Crystal & Case & Functional & Remark & Energy of formation from the perovskites, 0.75 KTaO$_3$ + 0.25 NaTaO$_3$ [meV per formula unit] \\
\hline
perovskite KTaO3 with 2 Na for K in 8 formula units & one quasi-random cell, stress-free & HSE06 on r²SCAN+rVV10 geometries & not checked against measurements & 17.5 \\